Calculated properties

Q: What does PBEsol give for zinc-blende Si₀.₅Ge₀.₅ (space group F-43m) (ε_biax = +1.6% in the (110) plane, all other strains zero)?
A: The mean distance to the nearest neighbour is 2.417 Å, the shortest distance from Ge to its first shell of neighbours is 2.417 Å and the longest distance from Ge to its first shell of neighbours is 2.430 Å.